| compound | space group | case | functional | formation energy [eV/atom] |
|---|---|---|---|---|
| triclinic MgSc2SiO6 | P-1, No. 2 | non-spin-polarized | r²SCAN+U | -3.44 |